Simulation summary

formula	theory	result
monolayer ScOBr stacked on monolayer PtTeS	HSE06 with r²SCAN's spin-orbit shift	calculated bandgap of PtTeS 1.23 eV; calculated bandgap of ScOBr 4.83 eV
P-3m1 SnSe2 (0001)/F-43m GaP (111)B junction	r²SCAN+rVV10	ideal work of separation (W_sep) 0.721 J/m²; minimum distance across the interface d_min 2.24 Å; dipole-induced potential shift at the interface -0.156 eV
F-43m GaP (110)/I-42d CuGaS2 (110) junction	r²SCAN+rVV10	ideal work of separation (W_sep) 1.69 J/m²; minimum distance across the interface d_min 2.22 Å; dipole-induced potential shift at the interface -0.108 eV
P21 HfZrO4 (001) [ferroelectric hafnia (100)]/I-4 ZnGa2S4 (100) junction	r²SCAN+rVV10	ideal work of separation (W_sep) 1.28 J/m²; minimum distance across the interface d_min 1.79 Å; dipole-induced potential shift at the interface -0.768 eV